Crystal; Space group; Method; E_f [eV atom⁻¹]
AlInCuTe4; P21; r2SCAN+rVV10; -0.36
iron dioxide; I-42d; r2SCAN meta-GGA; -1.17